Computed values

## crystal of SnS grown at anion share 1 and a temperature of 375 °C, with sodium doping of 10^18.4 per cm³
VASP (PBEsol) results
remark: in holes, at the solubility limit
log10 of the doping limit per cm³: 20.26

## Bi2Ba2O5 (P2_1/c, no. 14)
an optimally tuned hybrid with spin-orbit coupling results
calculated band gap: 3.06 eV

## CaN6 (Fddd, no. 70)
an estimate of Eu²⁺'s light (r2SCAN+U ΔSCF and a learned potential's force constants, scaled to measurement) results
estimated energy of Eu²⁺'s 5d-4f emission: 1.67 eV

## crystal of SnSe grown at anion share 1 and a temperature of 295 °C, with sodium doping of 10^19.9 per cm³
Our DFT code (r2SCAN) results
log10 of the holes per cm³: 19.90
acceptor level: 0.00104 eV
log10 of the compensating charge per cm³: 13.2
log10 of the solubility per cm³: 19.91
supersaturation: -0.00419 eV

## Cs2Li2SiO4 (P-1)
DFT-r2SCAN results
magnetic moment: 0.00 μB/atom

## Co3Pa (Pm-3m, no. 221)
DFT-r2SCAN results
formation energy: -0.14 eV/atom

## Au5Ca (F-43m, no. 216)
r2SCAN+rVV10 results
calculated band gap: 0.00 eV
experimental value: band gap 0 eV (AuBe5 type, a metal, no gap)

## Zr3Si4Te2 (I4/mmm, no. 139)
DFT-r2SCAN results
volume: 21.6 Å³/atom

## AgCaP3O9 (P-1, no. 2)
DFT-r2SCAN results
formation energy: -2.37 eV/atom

## Rh on Rh(100), at 490 K and 0.03 ML/s
PBE barriers and bonds in kinetic Monte Carlo results
log10 of the islands per cm²: 12.84
seed left bare at 1 ML: 12.3 %

## AgXeI (P4/nmm, no. 129)
r2SCAN+D4 results
magnetic moment: 0.00 μB/atom

## Al26Ga22N48:O
HSE (32% exact exchange) results
energy over the unstrained binaries: 11 meV per cation